Computed values

1. CrMnAl [I4mm]: r²SCAN lattice constant a 2.841 Å, lattice constant c 8.734 Å, density 6.309 g/cm³, mean distance to the nearest neighbour 2.407 Å